Calculated properties

At the LC-ωPBE level, a neutral Al vacancy (site 2 of 2) in Ga4Al3P7 (space group Imm2) (28-atom cell) (remark: doubtful: the moment doesn't fit the electron count, so bands are partly filled on this k-mesh) shows a computed widest gap near the Fermi level of 0.815 eV, a computed gap between filled and empty levels of 0.000 eV, a net spin moment of the cell of 2 μB and a largest spin moment on one atom of 0.496 μB.
Experimentally, CdCu2SiS4 (Pmn21) has a band gap of 2.45 eV (wurtz-stannite, 300 K, indirect). According to DD-RSH-CAM, wurtz-stannite CdCu2SiS4 has a computed widest gap near the Fermi level of 2.957 eV and a computed gap between filled and empty levels of 2.957 eV.
In the lab, undoped TiBaO3 (P4mm) shows a band gap of 3.4 eV. According to DFT-HSE06, Bi substituting for Ti (site 1 of 2) in h-TiBaO3 (1 in 6) has a computed widest gap near the Fermi level of 0.980 eV, a computed gap between filled and empty levels of 0.827 eV, a net spin moment of the cell of 1 μB and a largest spin moment on one atom of 0.229 μB.
According to DSH, a neutral Te vacancy in MgHgTe2 (space group P-4m2) (32-atom cell) has a computed widest gap near the Fermi level of 1.856 eV and a computed gap between filled and empty levels of 1.856 eV.
Measurements on undoped MgO (Fm-3m) find a band gap of 7.8 eV (direct). At the DFT-HSE06 level, Pd substituting for Mg in periclase (MgO) (1 in 27) shows a computed widest gap near the Fermi level of 3.284 eV, a computed gap between filled and empty levels of 3.284 eV, a net spin moment of the cell of 2 μB and a largest spin moment on one atom of 1.361 μB.
According to DFT-HSE06, a neutral S monovacancy in Zn2Rb2OS2 (space group C2/m, No. 12) (28-atom cell) has a computed widest gap near the Fermi level of 1.982 eV and a computed gap between filled and empty levels of 1.982 eV.
According to DFT-HSE06, a neutral O monovacancy (site 1 of 7) in CuGd2S2Te2O14 (space group P-1, No. 2) (42-atom cell) (remark: doubtful) has a computed widest gap near the Fermi level of 3.865 eV.
At the HSE06+D3(BJ) level, NbOBr3 (space group P-421m, No. 113) shows a computed widest gap near the Fermi level of 3.001 eV and a computed gap between filled and empty levels of 3.001 eV.